formula; system; method; remark; ΔE_mix vs. isostructural 2D Bi₄S₃Se₃ and 2D Sb₄S₃Se₃ [meV/atom]
Bi3Sb5S6Se6; sheet; r2SCAN+rVV10; doubtful: it includes the strain energy of another functional's geometry; -4.980